| Crystal | Case | Functional | Remark | log10 uptake-rate ratio, Ru(0001) over Al₂O₃, at 150 °C (lower bound) | log10 uptake-rate ratio, Ru(0001) over Al₂O₃, at 250 °C (lower bound) | log10 uptake-rate ratio, Ru(0001) over Al₂O₃, at 350 °C (lower bound) | Upper limit of the common logarithm of the uptake rate on Ru(0001) divided by that on Al₂O₃, 150 °C | Upper limit of the common logarithm of the uptake rate on Ru(0001) divided by that on Al₂O₃, 250 °C | Upper limit of the common logarithm of the uptake rate on Ru(0001) divided by that on Al₂O₃, 350 °C |
|---|---|---|---|---|---|---|---|---|---|
| pristine Ru(0001) compared to a-Al₂O₃ with a surface OH density of 7.2 per nm² | initial uptake of tricarbonyl(trimethylenemethane)ruthenium after the inhibitor aniline (100 Pa; a full layer wherever it stays), p_precursor = 10 Pa | transition-state theory on rev-vdW-DF2//r2SCAN+rVV10 (no better than guessing on published processes) | this method missed its lab check on sticking probabilities; first steps on ideal surfaces, not a film's selectivity; one patch of a glass that a learned potential made; the limits are for a further step that takes 1 s or no time; the slab has a lower form; this approach missed its lab check on selectivity; uptake on Ru(0001) may be too high | 9.8 | 9.0 | 8.5 | 13.6 | 12.2 | 12.0 |